Within optB88-vdW//r²SCAN+rVV10, the reaction [C4H9O3P]H* + MoCl5 → [C4H9O3P]MoCl4* + HCl at a full inhibitor layer of butylphosphonic acid (bound by BuPO3H2 → PC4H10O3* + H*; 3.8 per nm²) on bare C54-TiSi₂(001) slab (simulation cell cross-section 1.57 nm²) (remark: not checked against measurements; from a constrained structure, not a true saddle; the constraint may raise the top; the products lie above the transition state; the slab has a lower form) is found to have an apparent activation energy relative to the separated reactants of -0.64 eV.
Within r²SCAN+rVV10, monoclinic (P21/c) HfO₂ where Gd and Ce occupy 6.25% and 3.12% of the cation sites and compensating vacancies occupy 1.56% of the O sites (relaxed lattice parameters and positions (zero stress), one Hf₂₉Gd₂CeO₆₃ SQS, no configurational averaging) (remark: not checked against measurements; 4f levels left out) is found to have a calculated band gap E_g (counting any defect levels) of 2.08 eV.
Within RPBE//r²SCAN+rVV10, the reaction O-H* + O-Sn(NMe2)3* → (O)2Sn(NMe2)2* + HNMe2 (later ligand exchange; following O-H* + Sn(NMe2)4 → O-Sn(NMe2)3* + HNMe2; the grafted Sn is bonded to one O and one OH of the surface) on hydroxylated β-Ga₂O₃(010) surface (5.8 terminal OH nm⁻², 5.8 bridging OH nm⁻²) (periodic surface cell, 1.37 nm²) (remark: not checked against measurements; the initial surface has a lower form) is found to have a reaction energy to the separated products of -0.34 eV, a ΔE_rxn (separated products, best site found) of -1.52 eV and a reaction energy with products still adsorbed of -0.69 eV.
Within rev-vdW-DF2 on r²SCAN+rVV10 geometries, single Pd atom on free-standing graphene with a C monovacancy (remark: not checked against measurements; leaving the opening costs more) is found to have a through-sheet diffusion barrier from where the atom lands of 3.28 eV.
Within r²SCAN, a Ga atom (neighbours O at 1.84, 1.84, 1.84 and 1.90 Å; nearest metal Zn at 2.99 Å; 3.62 Å from the defect) at an O vacancy holding one H (charge 0; as H on metal; the missing O was bonded to 3 Ga; nearest metals Ga at 1.7 Å, Ga at 1.9 Å, Ga at 2.1 Å, Zn at 2.6 Å and Zn at 3.4 Å) in amorphous gallium zinc oxide with an atomic Ga:Zn ratio of 1:2 (remark: not checked against measurements; a learned potential made the glass; it may ionize in a larger cell; this method's Ga and In couplings were 30 to 70% too small in two measured radicals; the isotropic part lacks core polarization; this form is never the stable one in HSE06) is found to have a ⁶⁹Ga Fermi-contact hyperfine constant of 80.2 MHz, a ⁶⁹Ga principal HFCC (smallest in magnitude) of 77.6 MHz, a gallium-69 principal hyperfine parameter A of intermediate magnitude of 77.8 MHz and a principal ⁶⁹Ga hyperfine coupling constant of largest magnitude of 85.3 MHz.
Te-doped 4H-SiC (P6₃mc, 0.781% of Si sites substituted, 3.8×10²⁰ cm⁻³) (ordered array of neutral impurities on hexagonal (h) sites, 4 nearest-neighbor C, pure host's r2SCAN lattice, local symmetry 3m, spin-orbit coupling neglected) was studied in r²SCAN (remark: not checked against measurements; another form is close in energy, and other methods may prefer it), where its calculated average in-gap impurity band energy relative to the VBM equals 1.84 eV, its calculated E_min − E_VBM for the impurity band in the gap equals 1.60 eV, its calculated E_top − E_VBM for the impurity band in the gap equals 1.97 eV, its electron occupancy of the impurity band in the bandgap equals 100 %, its Te contribution to the impurity band in the band gap equals 33 % and its percentage of the dopant-induced band in the gap residing on the atoms next to tellurium equals 33 %.
A vacancy–Mg defect pair (V_Zn–Mg_Zn) in B4 ZnO (charge -2, atom: O with 1 Mg at 1.88 Å and 2 Zn at 1.88 Å, 1.9 Å from the defect) was studied in HSE06 ΔSCF on r²SCAN geometries (remark: such values missed their lab check), where its E_B(O 1s) − E_B(O 1s, perfect crystal) equals -2.03 eV.
An ordered monolayer of the thiol C11H22S (R-SH → RS* + H*, R = undec-10-enyl, H* on a surface anion) on bare α-Al₂O₃(0001) slab was studied in r²SCAN+rVV10 on rev-vdW-DF2 geometries (remark: not checked against measurements; a small difference, which magnifies errors), where its reaction energy ΔE_r per molecule inserted into the monolayer (from 2.56 to 3.41 molecules/nm², negative if downhill) equals -2.0 eV and its reaction energy ΔE_r per molecule inserted into the monolayer (from 3.41 to 5.11 molecules/nm², negative if downhill) equals -2.2 eV.
Within a collision-limit estimate on ωB97M(2)//PBE0-D3(BJ), the gas-phase reaction In(SiH3)3 → In(SiH3)2 + SiH3 (remark: not checked against measurements) is found to have a log10(k∞,max/s⁻¹) at 200 °C of -9.9, a log10(k∞,max/s⁻¹) at 300 °C of -5.0 and a log10(k∞,max/s⁻¹) at 400 °C of -1.5.
A surface Ir atom (bonded to 9 Ir, and to I and Hf of the adsorbate; 0.1 Å above the adsorbate-free surface's top heavy atom; one of 3 alike) beside intact adsorbed HfI4 on pristine Ir(111) (at a coverage of 0.98/nm²) was studied in RPBE ΔSCF on r²SCAN+rVV10 geometries (remark: its lab check passed, but had no case like this; partly dissociated, with a bond stretched by over 18%; at best metastable, as a reacted form is lower), where its Ir 4f7/2 binding energy (referenced to the Fermi level, calibrated to one measured line) equals 60.42 eV and its binding energy offset of the iridium 4f7/2 photoemission peak from the substrate's own peak equals -0.38 eV.
Within HSE06 ΔSCF on r²SCAN geometries, an In atom (neighbours O at 2.07, 2.08, 2.25 and 2.26 Å; H at 1.71 Å; nearest metal Zn at 2.96 Å; 1.71 Å from the defect) at an O vacancy holding two H (charge 0; as two H on metals; the missing O was bonded to 2 In and 2 Zn; nearest metals Zn at 2.1 Å, Zn at 2.2 Å, In at 2.2 Å, In at 2.5 Å and Zn at 3.5 Å) in amorphous InGaZnO_x (In/Ga/Zn molar ratio 1/1/2) (remark: not checked against measurements; a learned potential made the glass) is found to have an In 3d core-level shift (CLS) from the mean In binding energy in the pristine film of 0.25 eV.
Within HSE06, wurtzite-type Al₀.₆₇Sc₀.₃₃N with zinc substituted on 8.33% and titanium on 8.33% of the cation sites (relaxed lattice parameters and positions (zero stress), one Al₂₄Sc₁₆Ti₄Zn₄N₄₈ SQS, no configurational averaging) (remark: this method missed its lab check) is found to have a calculated band gap E_g (counting any defect levels) of 2.99 eV.